Computed values

We ran rSCAN on BaSi(001) [#63] (10.2 Å film) and found that its E_vac − EF is 2.55 eV.